Relaxed structures from a DFT study of these cases:
- an O vacancy with added H near the interface of Al2O3 on Ga-terminated GaAs(001)
- an O vacancy near the interface of Al2O3 on Ga-terminated GaAs(001)

They can include metastable forms and reference structures, such as a clean host or a free molecule. Learned potentials proposed many of the starting structures, and made any amorphous part.

A periodic cell (Al56As48Ga56H3O94, net moment 1 μB), relaxed in r2SCAN:
257
Lattice="11.3358 0 0 0 11.3358 0 -0.0466 0.1965 31.2178" pbc="T T T"
Ga 8.667 8.706 0.171
Ga 2.568 8.826 0.235
Ga 8.165 2.75 0.269
O 1.732 4.092 0.274
Ga 5.797 5.509 0.34
Ga 0.131 11.258 0.321
Ga 5.272 0.474 0.499
Ga 2.87 2.907 0.994
As 9.828 4.288 1.383
As 1.272 7.147 1.474
As 7.08 7.262 1.492
As 4.115 10.046 1.7
As 9.908 10.054 1.746
As 1.353 1.323 1.915
As 6.98 1.451 1.878
As 4.383 4.435 1.965
Ga 8.478 5.731 2.917
Ga 11.238 2.956 2.985
Ga 2.708 5.836 3.038
Ga 5.626 8.598 3.001
Ga 11.314 8.526 3.052
Ga 8.466 0.036 3.201
Ga 5.721 2.956 3.333
Ga 2.804 11.335 3.294
As 1.354 4.329 4.441
As 9.876 7.108 4.44
As 9.876 1.546 4.502
As 4.191 7.21 4.456
As 7.024 9.939 4.527
As 4.229 1.489 4.607
As 7.163 4.417 4.565
As 1.351 9.905 4.58
Ga 11.291 0.079 5.906
Ga 2.767 2.927 5.93
Ga 11.298 5.725 5.891
Ga 5.622 5.785 5.888
Ga 8.474 8.515 5.902
Ga 5.655 0.057 5.975
Ga 8.509 2.934 5.966
Ga 2.818 8.556 5.967
As 1.377 1.473 7.343
As 7.083 1.496 7.346
As 4.231 4.338 7.31
As 1.393 7.12 7.332
As 9.892 9.968 7.306
As 9.923 4.326 7.367
As 7.047 7.143 7.351
As 4.231 9.975 7.369
Ga 8.506 0.06 8.733
Ga 5.642 2.909 8.741
Ga 2.827 5.735 8.748
Ga -0.013 8.558 8.736
Ga 11.309 2.884 8.77
Ga 8.469 5.713 8.762
Ga 5.658 8.572 8.779
Ga 2.806 11.387 8.764
As 4.255 1.458 10.147
As 1.42 4.299 10.133
As 9.899 7.142 10.147
As 9.9 1.454 10.186
As 7.065 4.293 10.193
As 4.228 7.159 10.181
As 1.403 9.951 10.188
As 7.111 9.989 10.152
Ga 2.812 2.86 11.523
Ga -0.003 5.712 11.526
Ga 8.46 2.837 11.619
Ga 5.655 5.751 11.583
Ga 2.829 8.556 11.647
Ga 8.514 8.571 11.576
Ga -0.015 11.365 11.6
Ga 5.709 11.396 11.565
As 4.206 4.283 12.905
As 9.954 4.266 12.926
As 1.441 1.443 12.969
As 1.366 7.098 13.011
As 7.073 7.201 12.984
As 9.929 9.942 13.045
As 4.328 9.998 13.001
As 7.058 1.417 13.092
Ga 8.593 5.777 14.247
Ga 2.987 0.16 14.38
Ga 0.005 2.839 14.369
Ga 5.568 2.926 14.38
Ga 2.737 5.579 14.351
Ga 0.037 8.547 14.493
Ga 5.697 8.604 14.508
Ga 8.469 11.25 14.515
As 7.114 4.385 15.547
As 4.226 6.967 15.656
As 1.714 9.946 15.731
As 9.956 1.388 15.807
As 1.355 4.194 15.871
As 9.887 7.073 15.851
As 4.178 1.65 15.965
As 7.122 9.899 16.121
Ga 8.329 2.845 16.89
Ga 0.344 0.13 16.998
Ga 10.798 5.146 17.082
Ga 5.746 5.693 17.052
Ga 5.831 0.375 17.215
Ga 3.072 8.378 17.186
Ga 8.26 7.952 17.453
Ga 2.421 2.747 17.56
O 7.021 1.754 17.869
H 5.019 4.657 17.975
O 6.616 7.113 17.958
H 1.544 7.908 17.989
O 1.34 1.289 18.196
O 8.664 3.673 18.493
O -0.011 10.402 18.472
O 4.306 8.497 18.563
O 4.718 11.261 18.672
O 11.18 5.003 18.902
O 9.339 7.84 18.898
O 2.788 3.914 18.983
Al 0.853 8.989 19.095
Al 7.504 2.439 19.496
Al 5.782 7.617 19.536
O 2.201 10.08 19.542
Al 1.069 0.182 19.648
Al 9.973 3.857 19.744
Al 3.978 9.789 19.773
Al 5.172 0.815 20.089
O 6.345 3.799 20.074
Al 4.336 4.09 20.068
Al 1.316 4.752 20.07
O 4.809 6.06 20.132
O 1.783 6.657 20.237
O 6.879 0.769 20.307
O 9.064 2.332 20.377
O 0.288 3.147 20.383
O 6.041 9.331 20.414
O 7.238 6.917 20.474
Al 8.816 7.688 20.541
O 0.068 8.641 20.634
O 4.317 2.263 20.683
Al 7.198 5.198 20.827
O 10.861 11.347 20.778
O 8.997 4.925 20.893
Al 3.388 6.693 21.014
O 1.822 0.996 21.089
O 3.837 8.431 21.097
O 8.717 9.377 21.106
Al 7.31 10.512 21.191
O 4.258 11.045 21.179
O 3.004 4.703 21.266
Al 9.703 1.161 21.408
Al 0.485 7.067 21.436
Al 10.39 9.815 21.54
O 0.271 5.278 21.65
Al 3.39 1.211 21.827
Al 0.861 2.299 21.768
O 9.89 7.159 22.019
O 8.519 0.259 22.234
Al 4.993 9.28 22.223
Al 9.952 5.28 22.41
O 6.698 5.206 22.536
O 10.729 1.87 22.681
O 6.438 10.332 22.835
O 2.12 2.833 22.893
O 3.49 6.584 22.899
Al 2.905 4.558 23.049
O 1.011 7.669 23.041
O 5.991 7.885 23.032
O 6.637 2.13 23.266
O 8.986 3.878 23.341
Al 5.34 6.204 23.329
O 10.726 9.722 23.295
O 3.956 0.88 23.465
Al 7.197 3.81 23.52
O 4.558 4.41 23.627
O 3.676 9.43 23.564
Al 7.62 0.366 23.761
Al 10.61 7.655 23.828
Al 2.599 7.949 23.805
O 10.592 5.854 24.031
Al 9.806 2.494 24.057
Al 7.1 8.884 24.073
O 1.462 0.726 24.297
Al 5.302 1.645 24.286
Al 0.342 10.703 24.452
Al 3.043 10.919 24.451
O 1.965 4.522 24.6
O 8.205 10.213 24.578
Al 1.513 2.623 24.658
O 8.746 7.836 24.669
O 8.72 1.413 24.855
O 11.129 3.12 25.003
O 1.723 9.708 24.997
O 5.256 6.307 25.082
O 6.382 0.52 25.215
O 6.77 4.226 25.165
Al 4.958 4.478 25.409
Al 10.866 4.851 25.413
O 4.636 2.67 25.524
O 2.307 7.226 25.495
Al 9.441 9.409 25.51
O 10.982 8.195 25.577
O 6.076 8.975 25.613
O 10.58 10.8 25.819
O 3.95 11.407 25.939
Al 2.222 5.513 26.062
Al 1.296 8.501 26.237
O 9.37 5.152 26.334
Al 5.826 7.354 26.339
Al 7.763 1.17 26.431
O 2.009 2.337 26.403
Al 5.619 10.541 26.37
Al 8.94 7.114 26.504
Al 3.678 1.74 26.615
Al 7.576 4.59 26.711
O 3.731 4.889 26.67
O 0.596 5.285 26.774
O 7.313 6.522 26.805
O 7.907 2.804 27.047
O 8.842 8.925 27.101
Al 10.524 11.108 27.55
O 4.598 7.248 27.596
O 6.661 11.506 27.615
O 9.057 0.698 27.805
Al 0.847 2.317 27.801
O 6.039 4.544 27.814
O 2.07 9.044 27.753
O 4.809 9.855 27.848
O 0.685 0.571 28.026
O 10.662 3.18 28.006
O 9.919 6.935 28.004
Al 10.392 5.198 28.111
O 4.34 1.691 28.225
Al 4.503 5.556 28.282
Al 9 2.677 28.437
Al 3.726 8.555 28.388
O 10.992 9.713 28.499
O 8.623 4.533 28.763
Al 9.637 8.566 28.769
Al 4.823 11.327 28.779
Al 1.409 10.369 28.921
O 1.85 2.849 29.145
O 3.031 5.392 29.145
Al 7.686 11.466 29.221
Al 6.947 4.873 29.302
O 3.01 11.306 29.3
Al 3.132 1.731 29.549
O 0.096 5.362 29.594
O 5.684 6.052 29.747
O 8.418 9.852 29.719
Al 1.707 4.588 29.817
O 8.278 1.859 29.881
O 3.503 8.488 30.066
O 6.006 11.456 30.088
H 10.771 0.967 30.409
O 9.786 7.739 30.475
O 1.162 10.14 30.703
O 6.899 4.226 30.933
O 3.951 1.978 31.064
Ga 10.855 6.275 31.148

A periodic cell (Al56As48Ga56H3O94, charge +1), relaxed in r2SCAN:
257
Lattice="11.3358 0 0 0 11.3358 0 -0.0466 0.1965 31.2178" pbc="T T T"
Ga 8.67 8.701 0.17
Ga 2.576 8.822 0.241
Ga 8.167 2.745 0.27
O 1.737 4.093 0.269
Ga 5.796 5.506 0.336
Ga 0.132 11.254 0.32
Ga 5.273 0.473 0.5
Ga 2.87 2.906 0.992
As 9.824 4.289 1.387
As 1.269 7.149 1.479
As 7.073 7.264 1.492
As 4.111 10.052 1.709
As 9.903 10.055 1.749
As 1.346 1.329 1.917
As 6.975 1.456 1.883
As 4.378 4.439 1.966
Ga 8.47 5.735 2.914
Ga 11.231 2.961 2.986
Ga 2.702 5.838 3.038
Ga 5.62 8.601 3.002
Ga 11.306 8.528 3.053
Ga 8.459 0.038 3.2
Ga 5.713 2.962 3.333
Ga 2.794 11.341 3.296
As 1.34 4.339 4.45
As 9.862 7.114 4.446
As 9.862 1.554 4.506
As 4.178 7.218 4.462
As 7.011 9.948 4.534
As 4.216 1.498 4.613
As 7.151 4.425 4.57
As 1.337 9.913 4.585
Ga 11.274 0.089 5.903
Ga 2.75 2.937 5.93
Ga 11.281 5.737 5.897
Ga 5.606 5.794 5.886
Ga 8.458 8.524 5.903
Ga 5.639 0.066 5.977
Ga 8.492 2.942 5.968
Ga 2.804 8.565 5.969
As 1.355 1.486 7.349
As 4.209 4.353 7.315
As 1.371 7.139 7.346
As 9.87 9.984 7.31
As 7.062 1.51 7.358
As 9.9 4.335 7.379
As 7.025 7.156 7.357
As 4.21 9.991 7.38
Ga 8.481 0.069 8.735
Ga 5.613 2.925 8.741
Ga 2.801 5.744 8.748
Ga 11.303 8.589 8.739
Ga 2.783 0.071 8.768
Ga 11.285 2.893 8.775
Ga 8.443 5.729 8.762
Ga 5.634 8.584 8.781
As 1.395 4.308 10.144
As 9.875 7.167 10.145
As 4.219 1.485 10.162
As 9.874 1.46 10.201
As 7.029 4.314 10.201
As 4.193 7.177 10.189
As 1.375 9.989 10.211
As 7.079 10.006 10.165
Ga 2.777 2.879 11.55
Ga 11.311 5.74 11.508
Ga 5.667 0.081 11.563
Ga 11.304 0.073 11.636
Ga 8.42 2.846 11.606
Ga 5.614 5.77 11.586
Ga 2.798 8.581 11.646
Ga 8.491 8.589 11.57
As 4.164 4.315 12.935
As 9.921 4.293 12.897
As 1.4 1.502 13.045
As 1.339 7.111 13.016
As 7.04 7.225 12.981
As 4.284 10.024 13.012
As 7.009 1.444 13.093
As 9.902 9.957 13.059
Ga 8.499 5.724 14.204
Ga 2.933 0.152 14.416
Ga 5.506 2.931 14.395
Ga 11.292 2.96 14.41
Ga 2.727 5.636 14.383
Ga -0.011 8.533 14.478
Ga 5.667 8.628 14.488
Ga 8.447 11.304 14.485
As 7.048 4.392 15.566
As 4.204 7.039 15.697
As 9.912 1.458 15.778
As 9.77 7.06 15.807
As 1.611 9.939 15.785
As 4.112 1.655 15.984
As 1.338 4.309 15.96
As 7.083 9.967 16.089
Ga 8.267 2.847 16.892
Ga 0.243 0.182 16.994
Ga 5.729 5.75 17.074
Ga 5.795 0.414 17.235
Ga 3.187 8.614 17.204
Ga 11.293 5.862 17.279
Ga 8.175 8.054 17.369
Ga 2.367 2.718 17.62
O 7.006 1.769 17.874
H 0.585 7.568 17.917
H 5.012 4.726 18.006
O 6.647 7.163 17.969
O 1.254 1.259 18.201
O 8.705 3.703 18.44
O 11.091 10.417 18.402
O 4.371 8.535 18.578
O 4.727 11.271 18.676
Al 11.06 8.737 18.836
O 11.209 5.082 18.922
O 9.384 8.033 18.872
O 2.813 3.892 18.999
O 2.19 10.043 19.333
Al 7.515 2.421 19.504
Al 5.822 7.656 19.584
Al 1.066 11.346 19.613
Al 10.001 3.859 19.692
Al 3.852 9.786 19.787
Al 5.18 0.779 20.116
O 6.373 3.789 20.068
Al 4.37 4.048 20.091
Al 1.364 4.763 20.12
O 4.881 6.083 20.162
O 1.839 6.619 20.239
O 6.894 0.764 20.312
O 9.112 2.299 20.297
O 0.321 3.182 20.344
O 7.333 6.902 20.412
O 6.121 9.312 20.457
Al 8.86 7.703 20.609
O 11.282 8.593 20.59
O 4.338 2.239 20.698
Al 7.237 5.19 20.817
O 10.871 11.291 20.772
O 9.039 4.898 20.871
O 1.823 0.943 21.034
Al 3.433 6.692 21.015
O 3.86 8.434 21.086
O 8.738 9.377 21.147
Al 7.332 10.515 21.217
O 4.247 11.013 21.181
O 3.062 4.683 21.267
Al 9.726 1.144 21.369
Al 0.55 7.077 21.416
Al 10.401 9.814 21.611
Al 0.884 2.268 21.701
O 0.307 5.292 21.654
Al 3.366 1.204 21.835
O 9.877 7.126 22.054
O 8.55 0.265 22.23
Al 5.02 9.289 22.213
Al 9.985 5.26 22.41
O 6.742 5.21 22.522
O 10.751 1.875 22.626
O 2.158 2.782 22.838
O 6.454 10.348 22.847
O 3.523 6.578 22.892
Al 2.958 4.519 23.041
O 1.036 7.691 23.015
O 6.026 7.884 23.019
O 6.664 2.123 23.264
O 9.01 3.866 23.326
Al 5.374 6.202 23.323
O 10.756 9.712 23.332
O 3.983 0.86 23.457
Al 7.219 3.805 23.518
O 4.61 4.4 23.612
O 3.704 9.414 23.558
Al 7.649 0.359 23.767
Al 10.636 7.62 23.848
Al 2.629 7.937 23.802
Al 9.833 2.473 24.025
O 10.64 5.825 24.033
Al 7.123 8.874 24.082
O 1.49 0.706 24.285
Al 5.329 1.626 24.282
Al 0.381 10.686 24.486
Al 3.079 10.9 24.451
Al 1.541 2.593 24.636
O 2.018 4.47 24.577
O 8.241 10.196 24.564
O 8.777 7.816 24.68
O 8.755 1.401 24.849
O 11.157 3.098 24.972
O 1.764 9.693 25.012
O 5.281 6.303 25.075
O 6.416 0.51 25.218
O 6.799 4.223 25.162
Al 4.989 4.468 25.405
Al 10.872 4.817 25.418
O 4.659 2.66 25.511
O 2.322 7.197 25.476
Al 9.472 9.395 25.513
O 11.017 8.182 25.579
O 6.1 8.966 25.616
O 10.604 10.788 25.834
O 3.983 11.399 25.934
Al 2.242 5.48 26.041
Al 1.33 8.476 26.244
O 9.384 5.139 26.336
Al 5.843 7.345 26.342
Al 7.789 1.16 26.433
O 2.026 2.317 26.39
Al 5.645 10.533 26.38
Al 8.954 7.103 26.511
Al 3.7 1.734 26.611
Al 7.594 4.579 26.717
O 3.754 4.876 26.658
O 0.622 5.251 26.758
O 7.328 6.512 26.812
O 7.924 2.794 27.046
O 8.864 8.915 27.101
O 4.61 7.239 27.592
Al 10.541 11.099 27.565
O 6.684 11.496 27.618
O 9.076 0.695 27.811
Al 0.864 2.308 27.792
O 6.053 4.533 27.811
O 2.089 9.025 27.762
O 4.827 9.844 27.853
O 0.704 0.562 28.031
O 10.676 3.171 27.999
O 9.939 6.923 28.004
Al 10.4 5.183 28.115
O 4.352 1.68 28.223
Al 4.513 5.545 28.275
Al 9.015 2.664 28.438
Al 3.745 8.542 28.399
O 11.008 9.703 28.512
O 8.634 4.522 28.763
Al 9.654 8.555 28.772
Al 4.83 11.316 28.785
Al 1.425 10.358 28.927
O 1.863 2.845 29.138
O 3.039 5.388 29.133
Al 7.695 11.46 29.227
Al 6.956 4.865 29.302
O 3.024 11.296 29.306
Al 3.142 1.725 29.545
O 0.104 5.353 29.594
O 5.691 6.045 29.742
O 8.428 9.845 29.72
Al 1.718 4.583 29.81
O 8.287 1.853 29.885
O 3.519 8.483 30.078
O 6.013 11.452 30.094
H 10.77 0.957 30.408
O 9.79 7.73 30.478
O 1.173 10.139 30.711
O 6.905 4.226 30.936
O 3.951 1.976 31.066
Ga 10.861 6.267 31.147

A periodic cell (Al56As48Ga56H3O94, charge -1), relaxed in r2SCAN:
257
Lattice="11.3358 0 0 0 11.3358 0 -0.0466 0.1965 31.2178" pbc="T T T"
Ga 8.668 8.712 0.178
Ga 2.583 8.827 0.234
Ga 8.165 2.759 0.277
O 1.735 4.092 0.269
Ga 5.799 5.518 0.348
Ga 0.14 11.258 0.33
Ga 5.27 0.477 0.493
Ga 2.874 2.908 0.989
As 9.835 4.29 1.386
As 1.283 7.148 1.475
As 7.089 7.263 1.503
As 4.124 10.047 1.703
As 9.916 10.051 1.753
As 1.363 1.324 1.921
As 6.981 1.447 1.878
As 4.387 4.431 1.967
Ga 8.489 5.727 2.928
Ga 11.244 2.955 2.992
Ga 2.716 5.832 3.044
Ga 5.635 8.597 3.01
Ga 11.323 8.521 3.06
Ga 8.472 0.033 3.204
Ga 5.726 2.95 3.338
Ga 2.811 11.331 3.302
As 1.363 4.323 4.448
As 9.883 1.54 4.505
As 9.89 7.1 4.451
As 4.202 7.202 4.459
As 7.035 9.935 4.533
As 4.239 1.481 4.617
As 7.172 4.407 4.57
As 1.36 9.897 4.588
Ga 11.296 0.072 5.915
Ga 2.775 2.918 5.942
Ga 11.313 5.718 5.909
Ga 5.633 5.776 5.897
Ga 8.483 8.508 5.914
Ga 5.665 0.047 5.988
Ga 8.517 2.923 5.976
Ga 2.829 8.542 5.975
As 1.386 1.46 7.35
As 4.242 4.328 7.315
As 1.414 7.106 7.349
As 9.9 9.96 7.314
As 7.096 1.483 7.357
As 9.937 4.309 7.373
As 7.059 7.132 7.358
As 4.243 9.957 7.374
Ga 0.007 8.556 8.744
Ga 5.651 2.896 8.751
Ga 11.321 2.869 8.789
Ga 2.846 5.711 8.777
Ga 8.489 5.703 8.77
Ga 5.664 8.552 8.797
Ga 2.815 11.364 8.772
Ga 8.511 11.378 8.758
As 4.26 1.435 10.142
As 9.931 7.13 10.139
As 9.917 1.431 10.201
As 1.437 4.27 10.155
As 7.081 4.281 10.188
As 4.246 7.138 10.208
As 1.419 9.938 10.204
As 7.11 9.967 10.169
Ga 0.038 5.72 11.543
Ga 2.817 2.806 11.553
Ga 8.47 2.825 11.622
Ga 5.693 5.731 11.61
Ga 8.542 8.547 11.573
Ga 0.013 11.36 11.638
Ga 5.688 11.371 11.582
Ga 2.825 8.52 11.681
As 4.228 4.244 12.883
As 9.975 4.266 12.902
As 1.458 1.411 13.038
As 7.144 7.171 12.995
As 9.951 9.91 13.037
As 4.299 9.983 13.021
As 7.059 1.401 13.075
As 1.384 7.072 13.065
Ga 8.656 5.737 14.3
Ga 0.026 2.895 14.378
Ga 5.552 2.88 14.382
Ga 2.824 5.535 14.379
Ga 5.722 8.585 14.456
Ga 2.897 11.341 14.516
Ga 8.511 11.264 14.47
Ga 0.021 8.544 14.552
As 7.126 4.337 15.529
As 4.313 6.986 15.6
As 9.978 1.413 15.755
As 1.37 4.236 15.895
As 9.976 6.987 15.932
As 1.664 9.771 15.927
As 4.155 1.6 15.959
As 7.139 9.911 16.036
Ga 8.321 2.788 16.862
Ga 0.326 0.142 16.983
Ga 5.784 5.707 16.994
Ga 5.823 0.332 17.174
Ga 8.219 7.997 17.34
Ga 0.633 6.154 17.411
Ga 2.835 7.698 17.4
Ga 2.398 2.729 17.564
O 7.031 1.718 17.853
O 6.661 7.132 17.936
H 5.054 4.731 17.975
H 0.266 7.947 17.984
O 1.308 1.284 18.187
O 8.723 3.681 18.407
O 10.977 10.65 18.503
O 4.228 8.299 18.601
O 4.741 11.134 18.61
O -0.009 5.134 18.886
Al 10.858 8.961 18.915
O 2.837 3.9 18.968
O 9.194 8.248 18.958
O 2.09 10.088 19.445
Al 7.528 2.417 19.466
Al 5.783 7.613 19.522
Al 10.033 3.913 19.628
Al 1.017 11.423 19.635
Al 3.751 9.691 19.666
Al 5.173 0.706 20.014
O 6.38 3.767 20.056
Al 4.356 4.04 20.062
Al 1.361 4.777 20.115
O 4.865 6.024 20.193
O 6.879 0.736 20.284
O 9.107 2.321 20.291
O 1.823 6.651 20.259
O 0.304 3.209 20.353
O 7.287 6.885 20.413
O 6.106 9.276 20.451
O 4.34 2.184 20.614
O 11.172 8.642 20.649
Al 8.768 7.755 20.658
O 9.039 4.907 20.843
Al 7.226 5.175 20.797
O 10.854 11.316 20.892
Al 3.418 6.693 21
O 1.798 1.006 21.063
O 3.803 8.431 21.095
O 4.245 10.968 21.125
Al 7.286 10.528 21.217
O 3.017 4.659 21.256
O 8.671 9.389 21.309
Al 9.695 1.19 21.393
Al 0.515 7.121 21.393
Al 3.396 1.128 21.738
Al 0.86 2.323 21.731
O 0.285 5.336 21.664
Al 10.341 9.85 21.702
O 9.802 7.131 22.089
Al 4.972 9.315 22.144
O 8.503 0.322 22.249
Al 9.961 5.284 22.393
O 6.714 5.217 22.511
O 10.717 1.932 22.653
O 6.4 10.375 22.848
O 2.061 2.875 22.899
O 3.477 6.575 22.886
Al 2.895 4.557 23.039
O 0.99 7.727 23.015
O 5.98 7.906 23.007
O 6.622 2.148 23.263
O 8.972 3.9 23.336
Al 5.344 6.219 23.29
O 3.934 0.883 23.409
O 10.689 9.725 23.424
Al 7.186 3.826 23.511
O 3.653 9.442 23.54
O 4.563 4.417 23.596
Al 7.603 0.403 23.767
Al 2.599 7.951 23.767
Al 10.595 7.628 23.851
Al 9.798 2.516 24.043
O 10.614 5.838 24.044
Al 7.064 8.925 24.045
O 1.454 0.746 24.304
Al 5.269 1.655 24.251
Al 3.034 10.928 24.424
Al 0.348 10.731 24.516
Al 1.497 2.642 24.647
O 1.984 4.53 24.616
O 8.18 10.236 24.578
O 8.752 7.849 24.685
O 8.714 1.44 24.862
O 11.116 3.126 25.014
O 1.725 9.739 25.034
O 5.252 6.319 25.052
O 6.365 0.556 25.216
O 6.755 4.232 25.162
Al 4.941 4.493 25.374
Al 10.865 4.852 25.432
O 4.6 2.686 25.488
O 2.311 7.236 25.472
Al 9.441 9.428 25.486
O 10.986 8.179 25.605
O 6.057 8.991 25.597
O 10.564 10.82 25.854
O 3.945 11.427 25.909
Al 2.228 5.527 26.062
Al 1.303 8.499 26.234
Al 5.82 7.365 26.312
Al 5.608 10.56 26.349
Al 7.751 1.196 26.431
O 1.994 2.346 26.403
O 9.367 5.158 26.353
Al 8.941 7.141 26.502
Al 3.664 1.753 26.595
Al 7.565 4.609 26.7
O 3.746 4.91 26.669
O 0.603 5.295 26.787
O 7.309 6.539 26.787
O 7.903 2.825 27.061
O 8.851 8.952 27.099
O 6.648 0.185 27.613
O 4.607 7.261 27.589
Al 10.505 11.112 27.58
O 9.04 0.711 27.824
Al 0.84 2.322 27.8
O 6.056 4.561 27.831
O 2.064 9.038 27.763
O 4.797 9.873 27.828
O 0.674 0.578 28.04
O 10.66 3.188 28.016
O 9.898 6.945 28.017
Al 10.384 5.211 28.123
O 4.334 1.705 28.204
Al 4.519 5.569 28.281
Al 8.997 2.693 28.45
Al 3.73 8.567 28.382
O 10.987 9.724 28.531
O 8.641 4.542 28.802
Al 9.631 8.576 28.772
Al 4.83 11.345 28.758
Al 1.409 10.375 28.923
O 1.849 2.858 29.141
O 3.053 5.392 29.154
Al 7.684 11.478 29.218
Al 6.962 4.89 29.316
O 3.013 11.316 29.288
Al 3.133 1.74 29.535
O 0.107 5.379 29.595
O 8.41 9.859 29.725
Al 1.716 4.597 29.813
O 5.701 6.075 29.756
O 8.274 1.87 29.892
O 3.52 8.496 30.063
O 6.002 11.467 30.08
H 10.771 0.966 30.424
O 9.787 7.747 30.484
O 1.179 10.148 30.709
O 6.896 4.234 30.944
O 3.951 1.982 31.053
Ga 10.86 6.284 31.151
